Reacted Hf(NMe2)4 (split into C6H18HfN3 (on Hf and O) and C2H7N (with H from the slab, with no bond to the surface)) on hydroxylated monoclinic HfO2(-111), with 2.3 terminal OH and 2.3 bridging OH per nm² (coverage 0.76 per nm²) was studied in r2SCAN on r2SCAN+rVV10 geometries (remark: other products may be lower), where its ΔVL on adsorption with respect to the adsorbate-free substrate equals -0.53 eV. Reacted AlMe2(OiPr) (split into C4H10AlO (on Si) and CH3 (on Si)) on clean Si(100)-p(2×2) surface with asymmetric dimers (coverage 0.85 × 10¹⁴ cm⁻²) was studied in r2SCAN on r2SCAN+rVV10 geometries (remark: other products may be lower), where its ΔVL on adsorption with respect to the adsorbate-free substrate equals -1.23 eV. Within r2SCAN on r2SCAN+rVV10 geometries, intact adsorbed NMe3 on amorphous SiO$_2$ surface at a coverage of 4.1 OH per nm² (coverage 0.69 × 10¹⁴ cm⁻²) (remark: one small patch, and a learned potential made the glass; the surface is metastable, as it has a lower form; at best metastable, as a reacted form is lower) is found to have a ΔVL on adsorption with respect to the adsorbate-free substrate of -0.53 eV. The adsorbed product of the step MoO2Cl2 → MoO2Cl* + Cl* on bare GaN(10-10) (coverage 1.01 per nm²) was studied in r2SCAN on r2SCAN+rVV10 geometries (remark: the product may have lower forms), where its ΔVL on adsorption with respect to the adsorbate-free substrate equals 0.94 eV.